DFT results

B2Al3P4As in R3m; PET-MAD-S 1.6 (machine-learned potential); elastic constant C44: 57.90 GPa; Poisson's ratio (Hill average): 0.225; Vickers hardness (empirical estimate): 9.527 GPa; longitudinal speed of sound in a polycrystal: 7.861 km/s; transverse speed of sound in a polycrystal: 4.682 km/s; elastic Debye temperature: 595.6 K
trigonal Hg₃SeTe₂ in #156, using the Cd₃SeTe₂ cell parameters; DFT-PBE (remark: doubtful); elastic constant C44: 11.05 GPa; Poisson's ratio (Hill average): 0.370; longitudinal speed of sound in a polycrystal: 2.716 km/s; transverse speed of sound in a polycrystal: 1.235 km/s; elastic Debye temperature: 127.9 K